{"compound": "SiO2/Si(001) stack", "system": "Si dangling bond (backed by three Si, a model of the Pb1 centre) with added Br (charge 0; at the interface; nearest its centre are Br at 1.1 Å, Si at 1.1 Å and Si at 2.6 Å) in a stack", "method": "PBEsol on HSE06 geometries", "remark": "atoms' shifts narrowly missed their lab check; one small model of the interface", "defect-induced initial-state Si 2p CLS of a single atom at 1.1 Å from the centre of the defect [eV]": 0.63, "defect-induced initial-state Si 2p CLS of a single atom at 2.6 Å from the centre of the defect [eV]": -0.10, "initial-state ΔBE(Si 2p) due to the defect (avg. of 2 atoms, 3.0 Å from defect center) [eV]": 0.04, "initial-state ΔBE(O 1s) due to the defect (avg. of 2 atoms, 3.4 Å from defect center) [eV]": -0.07, "defect-induced initial-state O 1s CLS of a single atom at 3.6 Å from the centre of the defect [eV]": 0.07, "defect-induced initial-state Si 2p CLS of a single atom at 3.6 Å from the centre of the defect [eV]": 0.02}
{"compound": "Si4O5N2/Si(001) stack", "system": "Si dangling bond (backed by two N and one O) with added O (charge -1; 2.7 Å into the amorphous Si4O5N2 from the interface; nearest its centre are O at 0.8 Å, Si at 0.8 Å and N at 2.1 Å) in a stack", "method": "PBEsol on HSE06 geometries", "remark": "atoms' shifts narrowly missed their lab check; one small model of the interface", "defect-induced initial-state Si 2p CLS of a single atom at 2.6 Å from the centre of the defect [eV]": -0.72, "defect-induced initial-state O 1s CLS of a single atom at 2.8 Å from the centre of the defect [eV]": -1.17, "defect-induced initial-state Si 2p CLS of a single atom at 2.9 Å from the centre of the defect [eV]": -0.74, "defect-induced initial-state O 1s CLS of a single atom at 3.0 Å from the centre of the defect [eV]": -0.60, "defect-induced initial-state O 1s CLS of a single atom at 3.1 Å from the centre of the defect [eV]": -1.31, "defect-induced initial-state Si 2p CLS of a single atom at 3.5 Å from the centre of the defect [eV]": -0.45}
{"compound": "amorphous HfO2 film on amorphous SiO2", "system": "interstitial O (charge -2; 1.1 Å into the amorphous HfO2 from the interface; nearest its centre are O at 0.0 Å, Si at 1.6 Å and Hf at 2.0 Å) in a stack", "method": "PBEsol on HSE06 geometries", "remark": "atoms' shifts narrowly missed their lab check; one small model of the interface", "defect-induced initial-state Si 2p CLS of a single atom at 1.6 Å from the centre of the defect [eV]": -1.38, "defect-induced initial-state Hf 4f CLS of a single atom at 2.0 Å from the centre of the defect [eV]": -0.89, "defect-induced initial-state Hf 4f CLS of a single atom at 2.3 Å from the centre of the defect [eV]": -0.81, "defect-induced initial-state O 1s CLS of a single atom at 2.4 Å from the centre of the defect [eV]": -1.09, "change in O 1s binding energy on introducing the defect (initial-state model, single atom, lower in value of 2 kinds of site 2.5 Å from the defect centre) [eV]": -0.79, "initial-state O 1s BE shift due to the defect for the atom with the higher of 2 distinct values 2.5 Å from its center [eV]": -0.64}
{"compound": "Si0.5Ge0.5 biaxially strained to match the underlying Si(001) substrate", "system": "Si vacancy (charge -2; 2.1 Å into the Si0.5Ge0.5 from the interface; nearest its centre are Si at 1.1 Å, Si at 2.1 Å and Ge at 2.1 Å) in a stack", "method": "PBEsol on HSE06 geometries", "remark": "atoms' shifts narrowly missed their lab check; one small model of the interface", "defect-induced initial-state Si 2p CLS of a single atom at 1.1 Å from the centre of the defect [eV]": 0.41, "defect-induced initial-state Si 2p CLS of a single atom at 2.1 Å from the centre of the defect [eV]": -0.41, "defect-induced initial-state Ge 2p CLS of a single atom at 2.1 Å from the centre of the defect [eV]": -0.57, "defect-induced initial-state Ge 2p CLS of a single atom at 2.2 Å from the centre of the defect [eV]": -0.64, "defect-induced initial-state Si 2p CLS of a single atom at 3.5 Å from the centre of the defect [eV]": -0.37, "defect-induced initial-state Ge 2p CLS of a single atom at 3.5 Å from the centre of the defect [eV]": -0.59}